Ti(0001)/4H SiC(0001)B, fit 4; r2SCAN+rVV10; shortest distance across: 2.24 Å; interface dipole: -1.14 eV
Co₂AlSi₂(011̄1)/NaBr(100); r2SCAN+rVV10; shortest distance across: 3.14 Å; interface dipole: 0.720 eV
Pm-3m YbHg(111) on P63/mmc Na3Sb(0001); r2SCAN+rVV10; shortest distance across: 3.04 Å; interface dipole: 1.46 eV
Zn(0001)/rhombohedral LaAlO₃(0001); r2SCAN+rVV10; shortest distance across: 2.07 Å; interface dipole: 1.64 eV
Pnma Ni2Ge(001) on Fm-3m MgO(100); r2SCAN+rVV10; shortest distance across: 1.97 Å; interface dipole: 1.79 eV
PbF₂(110)/Y₃Al₅O₁₂(110); r2SCAN+rVV10; shortest distance across: 1.72 Å
P-3m1 CaI2(0001) on Cmc21 SrBi2Ta2O9(100); r2SCAN+rVV10; shortest distance across: 2.34 Å; interface dipole: 0.134 eV
P42/mnm IrO2(100) on Cmcm Sr2Ta2O7(010); r2SCAN+rVV10; shortest distance across: 2.14 Å; interface dipole: 1.51 eV
AuSn(101̄1)/SrS(100); r2SCAN+rVV10; shortest distance across: 2.51 Å; interface dipole: 1.41 eV
GaP(100)/Cu₂ZnSnS₄(100); r2SCAN+rVV10; shortest distance across: 2.22 Å
Cr₂AlC(101̄0)/AlSb(110); r2SCAN+rVV10; shortest distance across: 2.19 Å; interface dipole: 0.00461 eV
BaPd(010)/YB₁₂(111); r2SCAN+rVV10; shortest distance across: 2.18 Å
Ru(101̄0)/BeO(101̄0); r2SCAN+rVV10; shortest distance across: 2.13 Å; interface dipole: 0.935 eV
Im-3m Fe(110) on Pnma P2O5(100); r2SCAN+rVV10; shortest distance across: 2.27 Å; interface dipole: 0.883 eV
TiAlN₂(001) [rock salt (100)]/InF₃(011̄2); r2SCAN+rVV10; shortest distance across: 1.74 Å; interface dipole: -1.50 eV
SnO₂(100)/GaPO₄(0001), fit 2; r2SCAN+rVV10; shortest distance across: 1.79 Å; interface dipole: -0.752 eV